DFT results

Co2Ir2C (space group P4/mmm) by PET-OMat-S (machine-learned potential) (remark: doubtful: the cell and its end members may not have kept one structure) -> energy relative to the composition-weighted average of Co4C and Ir4C in their Pm-3m forms -35.38 meV per atom